crystal; symmetry; system; theory; remark; result
A15 CoV3; -; arsenic-for-cobalt substitution, 1 out of 8; DFT (PBEsol); doubtful: the average over energy may be far from the value at the Fermi level itself, and can even change the other way; DOS near E_F (about ±0.4 eV) 1.041 states/eV per atom
Mo2TaTi; P4/mmm, tetragonal; niobium-for-tantalum substitution, 1 out of 8; DFT (r2SCAN); -; DOS near E_F (about ±0.4 eV) 1.173 states/eV per atom
Mo13Nb3; Amm2, orthorhombic; manganese-for-molybdenum substitution (site 6 of 7), 1 out of 26; DFT (r2SCAN); -; DOS near E_F (about ±0.4 eV) 0.549 states/eV per atom
CoInTi2; P-1, triclinic; aluminum-for-cobalt substitution, 1 out of 6; hybrid DFT (HSE06); doubtful: the average over energy may be far from the value at the Fermi level itself, and can even change the other way; DOS near E_F (about ±0.4 eV) 0.491 states/eV per atom
AlHf3N; Cmcm, orthorhombic; ruthenium-for-hafnium substitution (15-fold site), 1 out of 18; hybrid DFT (HSE06); -; DOS near E_F (about ±0.4 eV) 0.365 states/eV per atom
Mn2FePt2Ni7; Cmmm; neutral Mn vacancy, 24-atom cell; DFT (r2SCAN); -; "DOS near E_F (about ±0.4 eV) 0.685 states/eV per atom; spin polarization around the Fermi energy -43.96 %; total magnetic moment per cell 28.32 μ_B; maximum local spin moment 3.772 μ_B"
AsSbScY; R3m, rhombohedral; -; DFT (LDA); -; DOS near E_F (about ±0.4 eV) 0.199 states/eV per atom
O12ScSr4Ti3; Im-3m, cubic; neutral antisite strontium on the titanium sublattice, 40-site supercell; optPBE-vdW; -; DOS near E_F (about ±0.4 eV) 0.488 states/eV per atom
Rh4Sn3As; Pm; -; AM05; -; DOS near E_F (about ±0.4 eV) 0.447 states/eV per atom
Cr3Si-type Mo3Sn; -; gallium-for-tin substitution, 1 out of 8; r²SCAN+SOC; -; DOS near E_F (about ±0.4 eV) 0.540 states/eV per atom
Ti2NbRuAl4; Pmmm; W substituting for Nb, 1 in 4; DFT (PBEsol); -; DOS near E_F (about ±0.4 eV) 0.639 states/eV per atom
Co10HfLa; Pmmm, orthorhombic; neutral cobalt vacancy (site 3 of 5), 24-site supercell; SOGGA; -; "DOS near E_F (about ±0.4 eV) 1.347 states/eV per atom; spin polarization around the Fermi energy -64.84 %; total magnetic moment per cell 25.09 μ_B; maximum local spin moment 1.538 μ_B"
Hf3Si2; P4/mbm; Ir substituting for Si, 1 in 12; DFT (PBEsol); -; DOS near E_F (about ±0.4 eV) 0.688 states/eV per atom
NbMo11Al4; Amm2; Cd substituting for Al (next to 11 Mo and 1 Nb), 1 in 8; HSEsol; -; DOS near E_F (about ±0.4 eV) 0.295 states/eV per atom
B2CRh2Y; Fmmm, orthorhombic; -; DFT (r2SCAN); -; "DOS near E_F (about ±0.4 eV) 0.339 states/eV per atom; modulus of rigidity (Hill average) 55.98 GPa; modulus of elasticity (Hill average) 154.5 GPa; VRH Poisson's ratio 0.380; longitudinal wave velocity of the polycrystalline aggregate 6.240 km s⁻¹; aggregate shear-wave velocity V_S 2.746 km s⁻¹"
Au2Te2Y7; Imm2, orthorhombic; -; DFT (PBEsol); -; DOS near E_F (about ±0.4 eV) 0.961 states/eV per atom
AsMg3Pd4; C2/m, monoclinic; -; DFT (r2SCAN); -; DOS near E_F (about ±0.4 eV) 0.318 states/eV per atom
Ca3Ru4Ge4; I-43m; -; DFT (r2SCAN); -; DOS near E_F (about ±0.4 eV) 0.489 states/eV per atom
AlLa3O; Cmcm, orthorhombic; yttrium-for-lanthanum substitution (15-fold site), 1 out of 18; HSE12s; -; DOS near E_F (about ±0.4 eV) 0.666 states/eV per atom
MoSn2; I4/mcm, tetragonal; germanium-for-tin substitution, 1 out of 16; hybrid DFT (HSE06); -; DOS near E_F (about ±0.4 eV) 0.281 states/eV per atom
Fe11Co; P-6m2; Al substituting for Fe (site 6 of 6), 9.09% Al; DFT (PBEsol); -; "DOS near E_F (about ±0.4 eV) 1.256 states/eV per atom; spin polarization around the Fermi energy 0.38 %; total magnetic moment per cell 0.637 μ_B; maximum local spin moment 0.546 μ_B"
CHfZr; P3m1, trigonal; -; r²SCAN+D3(BJ)-ATM; -; DOS near E_F (about ±0.4 eV) 0.680 states/eV per atom
ordered Zr0.5Ti1.5V3Ir; R3m, rhombohedral; -; r²SCAN+SOC; -; "DOS near E_F (about ±0.4 eV) 0.695 states/eV per atom; ΔE_mix vs. R-3m Zr2V3Ir and R-3m Ti2V3Ir 7.103 meV per atom"
LaP2Pt2Sr; P-3m1, trigonal; neutral platinum vacancy, 24-site supercell; DFT (PBEsol); -; DOS near E_F (about ±0.4 eV) 0.315 states/eV per atom
AuCu3Sn4; P-3m1, trigonal; -; vdW-DF2; -; DOS near E_F (about ±0.4 eV) 0.356 states/eV per atom
Ag8Ni; I4/mmm, tetragonal; neutral hydrogen interstitial defect, 27-site supercell; DFT (r2SCAN); -; DOS near E_F (about ±0.4 eV) 0.309 states/eV per atom
S5Sc6Si; C2/m, monoclinic; -; hybrid DFT (HSE06); -; DOS near E_F (about ±0.4 eV) 0.352 states/eV per atom
MoTa7; Cmmm, orthorhombic; hafnium-for-tantalum substitution (next to 8 Ta), Hf doping level: 7.14%; hybrid DFT (HSE06); -; DOS near E_F (about ±0.4 eV) 0.994 states/eV per atom
BiCoCuSn; P3m1, trigonal; -; HSEsol; -; DOS near E_F (about ±0.4 eV) 0.440 states/eV per atom
Al6Ru; Cmcm, orthorhombic; -; AM05; -; DOS near E_F (about ±0.4 eV) 0.279 states/eV per atom
Ag2BaIn4Pd; R-3m, rhombohedral; copper-for-palladium substitution, 1 out of 4; r²SCAN+rVV10; -; DOS near E_F (about ±0.4 eV) 0.379 states/eV per atom
AlGa2; P4/mmm, tetragonal; -; GAM; -; DOS near E_F (about ±0.4 eV) 0.376 states/eV per atom